Task: estimate the r2SCAN+rVV10 result for RhRu11O48 in C2 (remark: the magnetic order is undecided).
Answer: largest local moment 0.28 Bohr magnetons, magnetization 0.01 T and energy change from FM to the most stable non-FM ordering 0.0 meV per magnetic atom